DFT results

We ran r2SCAN+U on spinel zinc chromite and found that its MFP above which phonons contribute half of κ$_{L}$ at 300 K from the Boltzmann transport equation with r²SCAN+U is 250.1 nm and its four-phonon contribution to the total scattering rate of heat-carrying phonons at 300 K (BTE, r2SCAN+U) is 4.0 %.
We ran r2SCAN+U on Ni$_{5}$O$_{6}$ (C2/m, #12) and found that its MFP above which phonons contribute half of κ$_{L}$ at 300 K from the Boltzmann transport equation with r²SCAN+U is 48.5 nm and its four-phonon contribution to the total scattering rate of heat-carrying phonons at 300 K (BTE, r2SCAN+U) is 4.2 %.